DFT results

AgSSeY [P2₁], at 4 GPa by HSE06 => distance from Y to its farthest first-shell neighbor 2.836 Å, volumetric strain -5.639 %
Mg-Y-Co compound Mg₃Y₂Co₂ [C2/m], +3% biaxial strain in the (010) plane by r2SCAN => distance from Y to its farthest first-shell neighbor 3.818 Å, ε⊥ (normal to the (010) plane) -3.435 %
Y-Co-Zn compound Y₄Co₃Zn [Pmm2], +0.5% biaxial strain in the (010) plane by PBEsol => distance from Y to its farthest first-shell neighbor 3.170 Å, ε⊥ (normal to the (010) plane) -0.587 %
X2 phase O₅SiY₂, +2% biaxial strain in the (001) plane by r2SCAN => distance from Y to its farthest first-shell neighbor 2.594 Å, ε⊥ (normal to the (001) plane) -1.269 %
CaLaY₂Te₄ (calcium lanthanum yttrium telluride) [P2/m], +0.8% uniaxial strain along [001] by r2SCAN => distance from Y to its farthest first-shell neighbor 3.141 Å, mean transverse normal strain -0.283 %
ordered YSc₀.₅Al₀.₅N₂ [C2/m], +1% uniaxial strain along [010] by PBEsol => distance from Y to its farthest first-shell neighbor 2.384 Å, mean transverse normal strain -0.269 %
monoclinic O₃Y₂, +3% biaxial strain in the (010) plane by r2SCAN => distance from Y to its farthest first-shell neighbor 2.838 Å, ε⊥ (normal to the (010) plane) -2.108 %
YScN2 [C2], -1% biaxial strain in the (010) plane by r2SCAN => distance from Y to its farthest first-shell neighbor 2.420 Å, ε⊥ (normal to the (010) plane) 0.505 %